DFT results

Formula  Space group  Case  Method  Magnetic moment per atom [μB per atom]
NaMnP  P4/nmm  (100) surface, 3.8 Å film  LDA  0.9